Simulation summary

With HISS, we obtain for PtRhCuAl3 (No. 25) (using the PtAgCuAl3 cell parameters) a DOS within ~0.2 eV of E_F of 0.364 states/eV per atom. Calculations on HfGaGe (No. 74) with HSE06 hybrid DFT yield a DOS within ~0.2 eV of E_F of 0.443 states/eV per atom.